Calculations on Cr$_{23}$O$_{72}$Ru [Pm, #6] with r²SCAN+rVV10 (remark: the magnetic order is undecided) yield a largest atomic moment of 0.61 μB and a magnetisation of 0.02 T.
With DFT (r2SCAN), we obtain for La$_{4}$NbO$_{12}$VZn$_{2}$ [P$\bar{1}$, #2] (remark: the magnetic order is undecided) a largest atomic moment of 1.47 μB, a magnetisation of 0.09 T and a lead of parallel spins over the best other order of 0.0 meV per magnetic atom.
With r²SCAN+U, we obtain for Mo$_{7}$O$_{24}$P$_{6}$ [P$\bar{1}$, #2] a largest atomic moment of 2.32 μB, a magnetisation of 0.00 T and a lead of parallel spins over the best other order of -140 meV per magnetic atom.
Calculations on SrPu2O4 [Pnma] with DFT (r2SCAN) yield a largest atomic moment of 4.35 μB, a magnetisation of 0.00 T and a lead of parallel spins over the best other order of -2 meV per magnetic atom.
Calculations on Ag$_{7}$Nb$_{8}$O$_{24}$ [Pm, #6] with DFT (r2SCAN) (remark: the magnetic order is undecided) yield a largest atomic moment of 0.37 μB, a magnetisation of 0.02 T, a size of the spin polarisation at Fermi level of 81 % and a lead of parallel spins over the best other order of -1 meV per magnetic atom.
Calculations on Co$_{2}$H$_{3}$O$_{7}$Tc [P2$_{1}$/m, #11] with r²SCAN+U+rVV10 (remark: the magnetic order is undecided) yield a largest atomic moment of 2.61 μB, a magnetisation of 0.45 T and a lead of parallel spins over the best other order of 0.0 meV per magnetic atom.
With DFT (r2SCAN), we obtain for NiTi$_{3}$ [Pm$\bar{3}$n, #223] (remark: the magnetic order is undecided) a largest atomic moment of 0.37 μB, a magnetisation of 0.00 T, a size of the spin polarisation at Fermi level of 0.00 % and a lead of parallel spins over the best other order of -2 meV per magnetic atom.
With r²SCANh, we obtain for CrRbTe$_{2}$ [R$\bar{3}$m, #166] (remark: the magnetic order is undecided) a largest atomic moment of 3.37 μB, a magnetisation of 0.28 T and a lead of parallel spins over the best other order of 0.0 meV per magnetic atom.
With hybrid DFT (HSE06), we obtain for MgNiO$_{10}$SnTi$_{3}$ [P$\bar{1}$, #2] (remark: the magnetic order is undecided) a largest atomic moment of 1.70 μB and a magnetisation of 0.12 T.
With DFT (r2SCAN), we obtain for HoCo2P2 [I4/mmm] (remark: 4f moments left out; the magnetic order is undecided) a largest atomic moment of 0.83 μB, a magnetisation of 0.00 T, a size of the spin polarisation at Fermi level of 0.00 % and a lead of parallel spins over the best other order of -3 meV per magnetic atom.
With hybrid DFT (HSE06), we obtain for Ca$_{2}$O$_{4}$V [Pbam, #55] (remark: the magnetic order is undecided) a largest atomic moment of 0.79 μB, a magnetisation of 0.14 T and a lead of parallel spins over the best other order of 0.0 meV per magnetic atom.
With DFT (r2SCAN), we obtain for As$_{7}$Be$_{8}$EuGeNa$_{7}$O$_{32}$ [C2, #5] (remark: the magnetic order is undecided) a largest atomic moment of 6.73 μB, a magnetisation of 0.12 T and a lead of parallel spins over the best other order of 0.0 meV per magnetic atom.
With r²SCAN+rVV10, we obtain for AgCl$_{6}$CuRe [P2$_{1}$, #4] a largest atomic moment of 1.69 μB, a magnetisation of 0.00 T and a lead of parallel spins over the best other order of -21 meV per magnetic atom.
Calculations on CrGa$_{3}$N$_{4}$O$_{8}$Zn$_{8}$ [P1, #1] with DFT (r2SCAN) yield a largest atomic moment of 2.27 μB, a magnetisation of 0.00 T, a size of the spin polarisation at Fermi level of 0.00 % and a lead of parallel spins over the best other order of -5 meV per magnetic atom.
With DFT (r2SCAN), we obtain for B$_{2}$CCo$_{4}$Y [Cmmm, #65] a largest atomic moment of 1.73 μB, a magnetisation of 0.00 T, a size of the spin polarisation at Fermi level of 0.00 % and a lead of parallel spins over the best other order of -16 meV per magnetic atom.
Calculations on Cu3O2 [R-3m] with DFT (r2SCAN) yield a largest atomic moment of 0.25 μB, a magnetisation of 0.18 T, a size of the spin polarisation at Fermi level of 16 % and a lead of parallel spins over the best other order of 13 meV per magnetic atom.
With DFT (r2SCAN), we obtain for AsLaORh [P4/nmm, #129] (remark: the magnetic order is undecided) a largest atomic moment of 0.24 μB, a magnetisation of 0.05 T, a size of the spin polarisation at Fermi level of 39 % and a lead of parallel spins over the best other order of 0.0 meV per magnetic atom.
Calculations on GdTiTaO6 [P21/c] with DFT (r2SCAN) yield a largest atomic moment of 6.87 μB, a magnetisation of 0.00 T and a lead of parallel spins over the best other order of -1 meV per magnetic atom.
With SCAN, we obtain for HfNbO4 [P-1] a largest atomic moment of 0.43 μB, a magnetisation of 0.00 T and a lead of parallel spins over the best other order of -12 meV per magnetic atom.
With r²SCAN+U, we obtain for Mn$_{3}$MoO$_{6}$ [R$\bar{3}$, #148] a largest atomic moment of 4.10 μB, a magnetisation of 0.50 T and a lead of parallel spins over the best other order of -7 meV per magnetic atom.
With DFT (r2SCAN), we obtain for Al$_{7}$FeGa$_{8}$Mg$_{8}$O$_{32}$ [C2, #5] (remark: the magnetic order is undecided) a largest atomic moment of 3.90 μB, a magnetisation of 0.11 T and a lead of parallel spins over the best other order of 0.0 meV per magnetic atom.
With r²SCAN+U, we obtain for MgVO3 [Cmcm] (remark: the magnetic order is undecided) a largest atomic moment of 0.72 μB, a magnetisation of 0.00 T and a lead of parallel spins over the best other order of 0.0 meV per magnetic atom.
With r²SCAN+U, we obtain for Mg5VO6 [C2/m] a largest atomic moment of 2.24 μB, a magnetisation of 0.00 T and a lead of parallel spins over the best other order of -4 meV per magnetic atom.
With DFT (r2SCAN), we obtain for Gd$_{2}$HfNa$_{2}$O$_{12}$Si$_{3}$ [Ibca, #73] (remark: the magnetic order is undecided) a largest atomic moment of 6.89 μB, a magnetisation of 0.00 T and a lead of parallel spins over the best other order of -2 meV per magnetic atom.
Calculations on HfO$_{6}$V$_{4}$ [Pnma, #62] with r²SCAN+U yield a largest atomic moment of 2.11 μB, a magnetisation of 0.00 T and a lead of parallel spins over the best other order of -465 meV per magnetic atom.
Calculations on Ba4ZnO [Cmcm] with DFT (r2SCAN) yield a largest atomic moment of 0.23 μB, a magnetisation of 0.00 T, a size of the spin polarisation at Fermi level of 0.00 % and a lead of parallel spins over the best other order of -29 meV per magnetic atom.
With DFT (r2SCAN), we obtain for Co$_{4}$Cr$_{4}$GaO$_{16}$Sc$_{3}$ [P2, #3] a largest atomic moment of 2.42 μB, a magnetisation of 0.00 T and a lead of parallel spins over the best other order of -65 meV per magnetic atom.
Calculations on BaTa3W3N9 [P31m] with DFT (r2SCAN) (remark: the magnetic order is undecided) yield a largest atomic moment of 0.09 μB, a magnetisation of 0.07 T and a size of the spin polarisation at Fermi level of 40 %.
Calculations on O$_{25}$TiV$_{9}$ [P2$_{1}$/m, #11] with r²SCAN+U (remark: the magnetic order is undecided) yield a largest atomic moment of 0.76 μB, a magnetisation of 0.03 T and a lead of parallel spins over the best other order of 0.0 meV per magnetic atom.
Calculations on Ba$_{4}$Mn$_{5}$O$_{18}$Rb$_{2}$Te [R$\bar{3}$m, #166] with r²SCAN+U yield a largest atomic moment of 2.69 μB, a magnetisation of 0.00 T and a lead of parallel spins over the best other order of -64 meV per magnetic atom.
Calculations on FeTa2N3 [P63/mmc] with DFT (r2SCAN) yield a largest atomic moment of 3.60 μB, a magnetisation of 0.00 T, a size of the spin polarisation at Fermi level of 0.00 % and a lead of parallel spins over the best other order of -41 meV per magnetic atom.
With DFT (r2SCAN), we obtain for Cu$_{3}$O$_{7}$Sr$_{2}$Y [Pmmm, #47] a largest atomic moment of 0.38 μB, a magnetisation of 0.00 T, a size of the spin polarisation at Fermi level of 0.00 % and a lead of parallel spins over the best other order of -19 meV per magnetic atom.